AlAs<sub>3</sub>Ga<sub>4</sub>N<sub>2</sub> (space group #160) by PET-OMAD-S (machine-learned potential) => Voigt–Reuss–Hill shear modulus 38.57 GPa, modulus of elasticity (Hill average) 101.4 GPa, elastic tensor component C<sub>11</sub> 135.5 GPa, elastic tensor component C<sub>12</sub> 70.47 GPa, elastic tensor component C<sub>13</sub> 54.35 GPa, elastic tensor component C<sub>33</sub> 197.4 GPa
Pd<sub>2</sub>Sn<sub>3</sub>Y<sub>3</sub> (space group #189) by MACE-MPA-0 (machine-learned potential) => Voigt–Reuss–Hill shear modulus 23.74 GPa, modulus of elasticity (Hill average) 63.94 GPa, elastic tensor component C<sub>11</sub> 105.8 GPa, elastic tensor component C<sub>12</sub> 51.88 GPa, elastic tensor component C<sub>13</sub> 63.55 GPa, elastic tensor component C<sub>33</sub> 70.21 GPa
CoNi<sub>2</sub>PtSi<sub>5</sub> (space group #156) by MACE-MPA-0 (machine-learned potential) => Voigt–Reuss–Hill shear modulus 40.11 GPa, modulus of elasticity (Hill average) 111.1 GPa, elastic tensor component C<sub>11</sub> 221.1 GPa, elastic tensor component C<sub>12</sub> 150.0 GPa, elastic tensor component C<sub>13</sub> 124.8 GPa, elastic tensor component C<sub>33</sub> 211.2 GPa
Ag<sub>6</sub>CaY<sub>2</sub> (space group #191) by PET-OMat-S (machine-learned potential) => Voigt–Reuss–Hill shear modulus 16.94 GPa, modulus of elasticity (Hill average) 46.18 GPa, elastic tensor component C<sub>11</sub> 101.2 GPa, elastic tensor component C<sub>12</sub> 74.29 GPa, elastic tensor component C<sub>13</sub> 30.41 GPa, elastic tensor component C<sub>33</sub> 66.34 GPa